Simulation summary

Cd2MgO3 (Cmc21) by DFT-PBEsol => atomic volume 14.6 Å³/atom
Sr3PbTe4 (P4/mmm), neutral Pb vacancy, 32-atom cell, from the pure elements by DFT-HSE06 (remark: doubtful: it includes the strain energy of another functional's geometry) => E_f 2.85 eV
LiH3NI (P21), Ni substituting for Li, 1 in 12 by LDA+U => calculated widest DOS gap near the Fermi level EF 2.602 eV, calculated highest occupied to lowest unoccupied eigenvalue gap 2.602 eV
W3Cr2 (P4/mmm), (110) surface, 6.4 Å film by DFT-HSE06 => average DOS within approximately ±0.2 eV of the Fermi level 0.631 states/eV per atom